Calculated properties

| formula | space group | method | result |
|---|---|---|---|
| NbNiIr2 | P4/mmm | DFT-r2SCAN | states at the Fermi level per eV per atom of its element (Nb 4d) 0.18; states at the Fermi level per eV per atom of its element (Ni 3d) 0.41; states at the Fermi level per eV per atom of its element (Ir 5d) 0.39 |
| Ag3Ga8Al2 | C2/m, No. 12 | DFT-r2SCAN | states at the Fermi level per eV per atom of its element (Ag 4d) 0.064; states at the Fermi level per eV per atom of its element (Ga 4s) 0.11; states at the Fermi level per eV per atom of its element (Ga 4p) 0.28; states at the Fermi level per eV per atom of its element (Al 3p) 0.18 |
| Sr2Pt | Pnnm, No. 58 | DFT-r2SCAN | states at the Fermi level per eV per atom of its element (Sr 4d) 0.23; states at the Fermi level per eV per atom of its element (Pt 5d) 0.036 |
| Ba2Pd5Ge4 | Cmce | DFT-r2SCAN | states at the Fermi level per eV per atom of its element (Ba 5d) 0.41; states at the Fermi level per eV per atom of its element (Pd 4d) 0.22; states at the Fermi level per eV per atom of its element (Ge 4s) 0.051; states at the Fermi level per eV per atom of its element (Ge 4p) 0.39 |
| Ba2LaPd9 | R-3m, No. 166 | DFT-r2SCAN | states at the Fermi level per eV per atom of its element (Ba 5d) 0.077; states at the Fermi level per eV per atom of its element (La 5d) 0.14; states at the Fermi level per eV per atom of its element (La 4f) 0.020; states at the Fermi level per eV per atom of its element (Pd 4d) 0.52 |
| Sr4CuAgN2 | Amm2, No. 38 | DFT-r2SCAN | states at the Fermi level per eV per atom of its element (Sr 4d) 0.077; states at the Fermi level per eV per atom of its element (Cu 3d) 0.013; states at the Fermi level per eV per atom of its element (Ag 4d) 0.006; states at the Fermi level per eV per atom of its element (N 2p) 0.067 |
| BaSc2Sb2 | I4/mmm | r2SCAN+rVV10 | states at the Fermi level per eV per atom of its element (Ba 5d) 0.41; states at the Fermi level per eV per atom of its element (Sc 3d) 0.91; states at the Fermi level per eV per atom of its element (Sb 5s) 0.010; states at the Fermi level per eV per atom of its element (Sb 5p) 0.094 |
| NiRh6Ir5 | Cmmm, No. 65 | DFT-r2SCAN | states at the Fermi level per eV per atom of its element (Ni 3d) 1.10; states at the Fermi level per eV per atom of its element (Rh 4d) 0.96; states at the Fermi level per eV per atom of its element (Ir 5d) 0.97 |